First-principles data

According to PET-OMat-S (machine-learned potential), Mo3Fe3AlGe [Pm, No. 6] (ε_biax = +0.8% in the (010) plane) has an energy relative to the unstrained cell of 1.849 meV/atom and a mean in-plane stress, positive in tension of 2.599 GPa.

According to MACE-MPA-0 (machine-learned potential), LaRhGe3 [I4mm, No. 107] (ε_biax = +3% in the (110) plane) has an energy relative to the unstrained cell of 17.32 meV/atom and a mean in-plane stress, positive in tension of 4.446 GPa.

According to DFT (PBEsol), Nb3AsP2 [Cm, No. 8] (+2% biaxial strain parallel to (010), zero out-of-plane strain) has an energy relative to the unstrained cell of 15.73 meV/atom and a mean in-plane stress, positive in tension of 7.662 GPa.

At the SevenNet-0 (machine-learned potential) level, WMo2N3 [C2/m, No. 12] (+2.4% strain along [001], no Poisson relaxation) shows an energy relative to the unstrained cell of 14.42 meV/atom and a uniaxial stress, positive in tension of 18.40 GPa.

According to rev-vdW-DF2, Ge2BiSbS5 [R3m, No. 160] (+4.5% strain along [1-100], no Poisson relaxation) has an energy relative to the unstrained cell of 9.974 meV/atom and a uniaxial stress, positive in tension of 3.061 GPa.

At the SevenNet-0 (machine-learned potential) level, KSrFe4As4 [C2/m, No. 12] (uniaxial [001] strain of +0.5%) shows an energy relative to the unstrained cell of 0.114 meV/atom and a uniaxial stress, positive in tension of 0.391 GPa.

At the SevenNet-l3i5 (machine-learned potential) level, MnFe2Pt4Ni5 [Pmm2, No. 25] (ε_biax = +2% in the (100) plane) shows an energy relative to the unstrained cell of 5.084 meV/atom and a mean in-plane stress, positive in tension of 3.099 GPa.

At the GFN1-xTB (tight binding) level, InAl4P5 [R3m, No. 160] (uniaxial [0001] strain of +0.5%) shows an energy relative to the unstrained cell of 0.200 meV/atom and a uniaxial stress, positive in tension of 0.567 GPa.

According to WC, BaSrAu10 [P6/mmm, No. 191] (uniaxial [0001] strain of -1.6%) (remark: doubtful: it includes the strain energy of another functional's geometry) has an energy relative to the unstrained cell of 3.875 meV/atom.

At the PET-MAD-S 1.6 (machine-learned potential) level, MgZn5O6 [P3m1] (-1% uniaxial strain along [1-100]) shows an energy relative to the unstrained cell of 0.490 meV/atom and a uniaxial stress, positive in tension of -1.253 GPa.

At the PET-MAD-S 1.6 (machine-learned potential) level, HfWO4 [P4/mmm] (+2% biaxial strain in the (110) plane) shows an energy relative to the unstrained cell of 15.93 meV/atom and a mean in-plane stress, positive in tension of 12.13 GPa.

At the PET-OMAD-S (machine-learned potential) level, Cu3Se2Te [P3m1, No. 156] (+2% biaxial strain parallel to (0001), zero out-of-plane strain) shows an energy relative to the unstrained cell of 7.200 meV/atom and a mean in-plane stress, positive in tension of 2.725 GPa.

At the DFT-LDA level, PbSn4Te5 [I4/mmm, No. 139] (ε_biax = +1% in the (100) plane) shows an energy relative to the unstrained cell of 1.949 meV/atom and a mean in-plane stress, positive in tension of 0.970 GPa.

According to r2SCAN meta-GGA, SiC [Pmm2] (+1.2% biaxial strain in the (010) plane) (remark: doubtful) has an energy relative to the unstrained cell of 3.578 meV/atom.

According to PBE+D3(BJ), ScTaCl8 [P2, No. 3] (+6.75% [010]/[100] shear strain) has an energy relative to the unstrained cell of 3.909 meV/atom and a shear stress of 0.710 GPa.

At the MACE-MPA-0 (machine-learned potential) level, HfTaTiVSi8 [Cm, No. 8] (uniaxial [010] strain of +2%) shows an energy relative to the unstrained cell of 3.809 meV/atom and a uniaxial stress, positive in tension of 4.085 GPa.

According to DFT (PBEsol), AuTe2I [Pmma, No. 51] (-3% biaxial strain parallel to (001), zero out-of-plane strain) has an energy relative to the unstrained cell of 17.32 meV/atom and a mean in-plane stress, positive in tension of -3.248 GPa.

At the LAK level, Heusler TiFe2Sn [Fm-3m] (+1% biaxial strain in the (001) plane, other dimensions held) shows an energy relative to the unstrained cell of 4.057 meV/atom and a mean in-plane stress, positive in tension of 4.692 GPa.

According to r2SCAN meta-GGA, LaAsTe [Pnma, No. 62] (ε_biax = +3.6% in the (001) plane) has an energy relative to the unstrained cell of 26.51 meV/atom and a mean in-plane stress, positive in tension of 3.868 GPa.

At the PET-OMat-S (machine-learned potential) level, NbW3CrN5 [P3m1, No. 156] (-1.5% biaxial strain parallel to (0001), zero out-of-plane strain) shows an energy relative to the unstrained cell of 10.20 meV/atom and a mean in-plane stress, positive in tension of -11.00 GPa.

According to PBE0+D3(BJ), MgZn3O4 [P-4m2, No. 115] (uniaxial [110] strain of +4.5%) (remark: doubtful: it includes the strain energy of another functional's geometry) has an energy relative to the unstrained cell of 6.519 meV/atom.

At the r2SCAN+rVV10 level, Si5CGe4 [Imm2, No. 44] (ε_biax = +0.5% in the (001) plane) shows an energy relative to the unstrained cell of 0.536 meV/atom and a mean in-plane stress, positive in tension of 0.920 GPa.

According to MACE-MPA-0 (machine-learned potential), BiVO4 [P4/nbm] (+2.4% uniaxial strain along [100]) has an energy relative to the unstrained cell of 1.917 meV/atom and a uniaxial stress, positive in tension of 1.900 GPa.

According to SevenNet-0 (machine-learned potential), Mg2CdZn5O8 [R3m, No. 160] (+1.5% biaxial strain parallel to (0001), zero out-of-plane strain) has an energy relative to the unstrained cell of 4.726 meV/atom and a mean in-plane stress, positive in tension of 3.797 GPa.